{"compound": "I7SeTa3", "space_group": "P63mc", "method": "r2SCAN+rVV10", "electron effective mass [m_e]": 1.20}
{"compound": "InAl2P3", "space_group": "Cc", "method": "r2SCAN", "electron effective mass [m_e]": 0.36}
{"compound": "CrO6TlW", "space_group": "P312", "method": "r2SCAN+U", "electron effective mass [m_e]": 0.87}
{"compound": "CuLa2S5Sc", "space_group": "Cmc21", "method": "r2SCAN", "electron effective mass [m_e]": 1.40}
{"compound": "K2SrCdF6", "space_group": "P21/c", "method": "r2SCAN", "electron effective mass [m_e]": 0.59}
{"compound": "Cl5Cs4In", "space_group": "I4", "method": "r2SCAN+rVV10", "electron effective mass [m_e]": 0.92}
{"compound": "Sr4Sb2O", "space_group": "P21/m", "method": "r2SCAN+rVV10", "electron effective mass [m_e]": 0.26}
{"compound": "CuS3I", "space_group": "P1", "method": "r2SCAN+rVV10", "electron effective mass [m_e]": 0.75}
{"compound": "HfLi6N6Zr2", "space_group": "P-31m", "method": "r2SCAN", "electron effective mass [m_e]": 0.81}
{"compound": "Ba2LaSe5Zn", "space_group": "Cmc21", "method": "r2SCAN+rVV10", "electron effective mass [m_e]": 8.30}
{"compound": "H8IrLi2Pr", "space_group": "P-3m1", "method": "r2SCAN", "electron effective mass [m_e]": 0.62}
{"compound": "HfK2Sc2Se6", "space_group": "C2/m", "method": "r2SCAN+rVV10", "electron effective mass [m_e]": 0.71}
{"compound": "AlK6P3", "space_group": "P21/m", "method": "r2SCAN+rVV10", "electron effective mass [m_e]": 0.30}
{"compound": "FeO6P2Rb2", "space_group": "C2/m", "method": "r2SCAN+U", "electron effective mass [m_e]": 14.00}
{"compound": "Ho3Na3S8Sn", "space_group": "R-3m", "method": "r2SCAN", "electron effective mass [m_e]": 0.36}
{"compound": "InKO8W2", "space_group": "P-3m1", "method": "r2SCAN", "electron effective mass [m_e]": 4.40}
{"compound": "Ba7N16Sr5W4", "space_group": "P21", "method": "r2SCAN", "electron effective mass [m_e]": 1.20}
{"compound": "Ba5FSb3", "space_group": "I4/mcm", "method": "r2SCAN+rVV10", "electron effective mass [m_e]": 0.39}
{"compound": "half-Heusler BiLuNi", "method": "r2SCAN", "electron effective mass [m_e]": 0.56}
{"compound": "CsH8K3Zn2", "space_group": "P-3m1", "method": "r2SCAN", "electron effective mass [m_e]": 0.87}
{"compound": "C24H34Cl4N2O4Ti", "space_group": "P-1", "method": "r2SCAN+rVV10", "electron effective mass [m_e]": 5.90}
{"compound": "C10H17Br2N3", "space_group": "P21", "method": "r2SCAN+rVV10", "electron effective mass [m_e]": 11.00}
{"compound": "BMnNa3O7P", "space_group": "P21/m", "method": "r2SCAN+U", "electron effective mass [m_e]": 38.00}
{"compound": "TlMgF5", "space_group": "C2/c", "method": "r2SCAN", "electron effective mass [m_e]": 0.64}
{"compound": "As4Ba2CaGa2", "space_group": "C2/m", "method": "r2SCAN+rVV10", "electron effective mass [m_e]": 0.26}
{"compound": "C10H11N3O3", "space_group": "Cc", "method": "r2SCAN+rVV10", "electron effective mass [m_e]": 2.50}
{"compound": "AsBr6Cu2K", "space_group": "R-3", "method": "r2SCAN+rVV10", "electron effective mass [m_e]": 0.96}
{"compound": "Al2Ba3F12", "space_group": "Pnnm", "method": "r2SCAN", "electron effective mass [m_e]": 0.50}
{"compound": "Ra2ZrTiO6", "space_group": "Fm-3m", "method": "r2SCAN", "electron effective mass [m_e]": 0.81}
{"compound": "B2BaO6Pu", "space_group": "R-3", "method": "r2SCAN", "electron effective mass [m_e]": 3.80}
{"compound": "F7KTl2", "space_group": "Cmmm", "method": "r2SCAN", "electron effective mass [m_e]": 0.45}
{"compound": "BrPuS", "space_group": "Pmmn", "method": "r2SCAN+rVV10", "electron effective mass [m_e]": 7.80}